{"formula": "rhombohedral ordered Zr0.2Ti0.8N", "sg": "R-3m", "xc": "r2SCAN", "D_calc [g/cm^3]": 5.86, "cohesive energy of the solid [eV atom⁻¹]": 6.74, "density of states at the Fermi level [per eV per atom]": 0.412}
{"formula": "Sc2NS", "sg": "P63/mmc", "xc": "r2SCAN", "D_calc [g/cm^3]": 3.93, "cohesive energy of the solid [eV atom⁻¹]": 6.07, "density of states at the Fermi level [per eV per atom]": 0.416}
{"formula": "rhombohedral Ag7 Nb8 O24", "sg": "R3", "xc": "r2SCAN", "D_calc [g/cm^3]": 6.44, "energy relative to competing phases [meV atom⁻¹]": 35, "cohesive energy of the solid [eV atom⁻¹]": 5.69, "density of states at the Fermi level [per eV per atom]": 0.46}
{"formula": "tetragonal K1 O7 Si2 Ta1", "sg": "P4bm", "xc": "r2SCAN", "D_calc [g/cm^3]": 4.18, "energy relative to competing phases [meV atom⁻¹]": -2, "cohesive energy of the solid [eV atom⁻¹]": 6.47}